Within HSEsol, monoclinic Eu2SiS4 (europium thiosilicate) in P21/m is found to have a theoretical maximum bandgap in the neighbourhood of the Fermi energy of 1.493 eV, a theoretical highest occupied to lowest unoccupied eigenvalue gap of 1.493 eV and a largest single-site spin moment (m_max) of 6.931 Bohr magnetons.

As substituting for Te (As_Te) in tetragonal Ga2Se2Te in I41md (1 in 6) was studied in HISS, where its theoretical maximum bandgap in the neighbourhood of the Fermi energy equals 1.603 eV, its theoretical highest occupied to lowest unoccupied eigenvalue gap equals 1.603 eV, its total spin moment m_s of the cell equals 1 Bohr magnetons and its largest single-site spin moment (m_max) equals 0.468 Bohr magnetons.